low-density a-InGaZnO<sub>4</sub> (ρ = 5.53 g/cm³), In atom (neighbours O at 2.05, 2.09, 2.10, 2.16 and 2.20 Å; nearest metal Ga at 3.00 Å; 4.78 Å from the defect) at an O vacancy holding one H (charge 0; as H on metal; the missing O was bonded to 3 In and 1 Zn; nearest metals In at 1.8 Å, Zn at 2.2 Å, In at 2.5 Å, In at 2.7 Å and In at 2.8 Å) / DFT-r2SCAN (remark: not checked against measurements; a learned potential made the glass; it may ionize in a larger cell; this method's Ga and In couplings were 30 to 70% too small in two measured radicals; the isotropic part lacks core polarization; this form is never the stable one in HSE06) / ¹¹⁵In Fermi contact hyperfine coupling: 61.1 MHz / A<sub>min</sub>(¹¹⁵In) (hyperfine principal value of smallest magnitude): 60.4 MHz / ¹¹⁵In A-tensor principal value (middle by absolute value): 60.7 MHz / ¹¹⁵In hyperfine interaction along the principal axis of strongest coupling: 62.1 MHz